DFT results

DFT (r2SCAN) predicts that Ti5NbPt2 (#115) has a reflectivity at 450 nm of 58 %, a reflectivity at 550 nm of 65 %, a reflectivity at 633 nm of 66 % and a reflectivity at 650 nm of 66 %.
r2SCAN+rVV10 gives silver indium disulfide (#156) a reflectivity at 450 nm of 24 %, a reflectivity at 550 nm of 21 %, a reflectivity at 633 nm of 21 % and a reflectivity at 650 nm of 20 %.
DFT (r2SCAN) gives YMgZn10 (#47) a reflectivity at 450 nm of 63 %, a reflectivity at 550 nm of 63 %, a reflectivity at 633 nm of 62 % and a reflectivity at 650 nm of 62 %.
DFT (r2SCAN) gives Mg5Rh6In (#71) a reflectivity at 450 nm of 51 %, a reflectivity at 550 nm of 53 %, a reflectivity at 633 nm of 55 % and a reflectivity at 650 nm of 55 %.
DFT (r2SCAN) gives Fe2Co3Si (#65) a reflectivity at 450 nm of 52 %, a reflectivity at 550 nm of 50 %, a reflectivity at 633 nm of 52 % and a reflectivity at 650 nm of 52 %.
DFT (r2SCAN) predicts that CaCu5P2 (#71) has a reflectivity at 450 nm of 40 %, a reflectivity at 550 nm of 33 %, a reflectivity at 633 nm of 28 % and a reflectivity at 650 nm of 30 %.
DFT (r2SCAN) gives Cu3PS4 (P-43m) a reflectivity at 450 nm of 35 %, a reflectivity at 550 nm of 32 %, a reflectivity at 633 nm of 27 % and a reflectivity at 650 nm of 27 %.
DFT (r2SCAN) gives Ni4Pt (#87) a reflectivity at 450 nm of 70 %, a reflectivity at 550 nm of 69 %, a reflectivity at 633 nm of 71 % and a reflectivity at 650 nm of 71 %.
DFT (r2SCAN) gives Sc2Mg3Zr2 (Cmmm) a reflectivity at 450 nm of 68 %, a reflectivity at 550 nm of 68 %, a reflectivity at 633 nm of 69 % and a reflectivity at 650 nm of 69 %.
DFT (r2SCAN) gives IrAg2Zn5 (I4/mmm) a reflectivity at 450 nm of 47 %, a reflectivity at 550 nm of 57 %, a reflectivity at 633 nm of 65 % and a reflectivity at 650 nm of 65 %.
DFT (r2SCAN) predicts that Mn2WSi (#225) has a reflectivity at 450 nm of 65 %, a reflectivity at 550 nm of 63 %, a reflectivity at 633 nm of 61 % and a reflectivity at 650 nm of 61 %.
DFT (r2SCAN) predicts that Sc4MnRh5 (P4/mmm) has a reflectivity at 450 nm of 34 %, a reflectivity at 550 nm of 44 %, a reflectivity at 633 nm of 58 % and a reflectivity at 650 nm of 59 %.
DFT (r2SCAN) predicts that TiNbAuAl (Pmmm) has a reflectivity at 450 nm of 45 %, a reflectivity at 550 nm of 49 %, a reflectivity at 633 nm of 53 % and a reflectivity at 650 nm of 54 %.
DFT (r2SCAN) gives YMg2Pt3 (#123) a reflectivity at 450 nm of 57 %, a reflectivity at 550 nm of 63 %, a reflectivity at 633 nm of 67 % and a reflectivity at 650 nm of 68 %.
DFT (r2SCAN) gives Sc3HfNi8 (#160) a reflectivity at 450 nm of 56 %, a reflectivity at 550 nm of 63 %, a reflectivity at 633 nm of 73 % and a reflectivity at 650 nm of 75 %.
DFT (r2SCAN) predicts that Y6Ni2Rh (#71) has a reflectivity at 450 nm of 51 %, a reflectivity at 550 nm of 55 %, a reflectivity at 633 nm of 55 % and a reflectivity at 650 nm of 56 %.
DFT (r2SCAN) predicts that MgPd5Au6 (#71) has a reflectivity at 450 nm of 51 %, a reflectivity at 550 nm of 56 %, a reflectivity at 633 nm of 60 % and a reflectivity at 650 nm of 61 %.
DFT (r2SCAN) predicts that Mg5Rh4Ir (P4/mmm) has a reflectivity at 450 nm of 50 %, a reflectivity at 550 nm of 52 %, a reflectivity at 633 nm of 57 % and a reflectivity at 650 nm of 60 %.
DFT (r2SCAN) predicts that Zr3Co2CuAl3 (P-62m) has a reflectivity at 450 nm of 55 %, a reflectivity at 550 nm of 59 %, a reflectivity at 633 nm of 59 % and a reflectivity at 650 nm of 58 %.
DFT (r2SCAN) predicts that NbPd2Zn3 (P4/mmm) has a reflectivity at 450 nm of 48 %, a reflectivity at 550 nm of 55 %, a reflectivity at 633 nm of 64 % and a reflectivity at 650 nm of 65 %.
DFT (r2SCAN) gives In3(BF4)2 (#166) a reflectivity at 450 nm of 28 %, a reflectivity at 550 nm of 20 %, a reflectivity at 633 nm of 18 % and a reflectivity at 650 nm of 18 %.
DFT (r2SCAN) gives La4Co2Pd (#122) a reflectivity at 450 nm of 57 %, a reflectivity at 550 nm of 61 %, a reflectivity at 633 nm of 61 % and a reflectivity at 650 nm of 62 %.
r2SCAN+rVV10 predicts that La8AsTe4S3 (#166) has a reflectivity at 450 nm of 22 %, a reflectivity at 550 nm of 16 %, a reflectivity at 633 nm of 17 % and a reflectivity at 650 nm of 22 %.
DFT (r2SCAN) predicts that IrCu4Zn5 (#123) has a reflectivity at 450 nm of 54 %, a reflectivity at 550 nm of 61 %, a reflectivity at 633 nm of 74 % and a reflectivity at 650 nm of 76 %.
DFT (r2SCAN) predicts that BaSrNi4Si2 (P-6m2) has a reflectivity at 450 nm of 47 %, a reflectivity at 550 nm of 46 %, a reflectivity at 633 nm of 49 % and a reflectivity at 650 nm of 51 %.
r2SCAN+U predicts that Sr2FeSnO6 (Fm-3m) has a reflectivity at 450 nm of 12 %, a reflectivity at 550 nm of 9 %, a reflectivity at 633 nm of 6 % and a reflectivity at 650 nm of 8 %.
DFT (r2SCAN) gives Ca3N4 (#12) a reflectivity at 450 nm of 37 %, a reflectivity at 550 nm of 34 %, a reflectivity at 633 nm of 40 % and a reflectivity at 650 nm of 43 %.
DFT (r2SCAN) gives Er5Pt3 (P63/mcm) a reflectivity at 450 nm of 55 %, a reflectivity at 550 nm of 57 %, a reflectivity at 633 nm of 58 % and a reflectivity at 650 nm of 58 %.
DFT (r2SCAN) predicts that Zr3Fe (#12) has a reflectivity at 450 nm of 55 %, a reflectivity at 550 nm of 57 %, a reflectivity at 633 nm of 58 % and a reflectivity at 650 nm of 59 %.
DFT (r2SCAN) gives Hf2Zr2N3 (#12) a reflectivity at 450 nm of 53 %, a reflectivity at 550 nm of 61 %, a reflectivity at 633 nm of 60 % and a reflectivity at 650 nm of 59 %.
DFT (r2SCAN) predicts that Zr5GeBi2 (#55) has a reflectivity at 450 nm of 41 %, a reflectivity at 550 nm of 49 %, a reflectivity at 633 nm of 50 % and a reflectivity at 650 nm of 51 %.
DFT (r2SCAN) predicts that LaPdSi3 (P2/m) has a reflectivity at 450 nm of 48 %, a reflectivity at 550 nm of 50 %, a reflectivity at 633 nm of 49 % and a reflectivity at 650 nm of 50 %.